Simulation summary

| crystal | symmetry | method | remark | n(589 nm) | Im(ñ) at 589 nm |
|---|---|---|---|---|---|
| HfNi4Ga3 | P4/mmm | r²SCAN | doubtful | 3.266 | 2.512 |